First-principles data

crystal & space group & case & method & remark & electron effective mass [m_e] & measured \\
\hline
ordered GaTeCl$_{0.5}$I$_{0.5}$ & - & nanosheet & GGA-PBEsol & doubtful: the k-points may have missed a band edge, or a crossing of bands & 0.36 & - \\
Sn3GeO4 & C2/m & - & GLLB-SC & - & 0.45 & - \\
WMoS3Te & P21/m & - & rVV10 & doubtful & 0.60 & - \\
ordered Hg$_{0.25}$Zn$_{0.75}$Te & #38 & -1% uniaxial strain along [010] & GGA-PBEsol & - & 0.05 & - \\
ordered CdBiS$_2$I$_{0.5}$Br$_{0.5}$ & #8 & +3.6% biaxial strain in the (001) plane & r²SCAN & - & 0.36 & - \\
Cs3BrI2 & C2/m & +1% biaxial strain in the (010) plane & GGA-PBEsol & - & 0.28 & - \\
ordered MoSe$_{0.75}$Te$_{1.25}$ & #156 & - & GGA-PBE & - & 0.59 & - \\
H$_4$ScNF$_4$ & #140 & at 6 GPa & r2SCAN+D3(BJ) & doubtful & 0.97 & - \\
Cs2ZrBr3I3 & R3m & - & TPSS & doubtful & 1.53 & - \\
ZrSn$_3$S$_8$ & #166 & -1% uniaxial strain along [0001] & RPBE & - & 0.18 & - \\
ordered Cd$_{0.5}$Zn$_{0.5}$S & #156 & +2% uniaxial strain along [11-20] & PW91 & - & 0.14 & - \\
rutile TiO2 & P42/mnm & -1.2% biaxial strain in the (110) plane & GGA-PBEsol & doubtful & 0.84 & unstrained TiO2 (anatase, I41/amd): electron mass 1 m_e (single crystal) \\
MgCd4Se2Te3 & I-4m2 & - & GGA-PBEsol & - & 0.07 & - \\
ordered Zr$_{0.75}$Ti$_{0.25}$Se$_2$ & #25 & - & GGA-PBE & doubtful: the gap is so narrow that the bands may be inverted & 1.17 & - \\
YGaP$_2$ & #156 & - & PW91 & - & 0.11 & - \\
alpha-MgH2 & P42/mnm & at 16 GPa & PW91 & - & 0.62 & - \\
cesium strontium chloride & #1 & - & GGA-PBE & - & 0.43 & - \\
Al$_6$Sb$_5$As & #6 & +1.5% uniaxial strain along [100] & r²SCAN & - & 0.17 & - \\
Be$_3$HgO$_4$ & #121 & - & PBE+D3(BJ) & - & 0.30 & - \\
ordered MoSe$_{0.75}$S$_{1.25}$ & #8 & - & LDA & doubtful & 0.64 & - \\
lead zirconium oxide & #38 & -1.6% uniaxial strain along [100] & GGA-PBE & - & 0.36 & - \\
SnWO$_5$ & #6 & - & GGA-PBE & - & 0.43 & - \\
GeSi$_2$ & #8 & +1.5% uniaxial strain along [001], other dimensions held & GGA-PBE & doubtful & 0.30 & - \\
antifluorite dilithium telluride & #225 & at 2 GPa & PW91 & - & 0.35 & - \\
Ba$_2$MgCl$_6$ & #164 & - & BLYP+D3(BJ) & - & 0.51 & - \\
NaAuC$_2$N$_2$ & #148 & at 2.5 GPa & r²SCAN & - & 0.17 & - \\
silicon dioxide & #46 & +1.5% biaxial strain in the (001) plane & GGA-PBEsol & - & 0.60 & SiO2 (amorphous): electron mass 0.5 m_e (film, tunnelling effective mass, thermally grown thin oxide, Fowler-Nordheim tunnelling) \\
Al1 As2 Ga4 In1 P4 & Cm, monoclinic & +2% biaxial strain in the (100) plane, other dimensions held & PBE+D4 & - & 0.07 & - \\
MgZn$_6$O$_7$ & #8 & +0.5% biaxial strain in the (001) plane & RPBE & - & 0.19 & - \\
LiReO4 & Fd-3m & - & GGA-PBE & doubtful & 3.67 & - \\
ordered Bi$_2$S$_{1.5}$Te$_{1.5}$ & #160 & +1% uniaxial strain along [1-100] & PBE+D3(BJ) & doubtful: the gap is so narrow that the bands may be inverted & 0.25 & - \\
α-copper(I) gallium oxide & - & - & GGA-PBEsol & - & 0.47 & - \\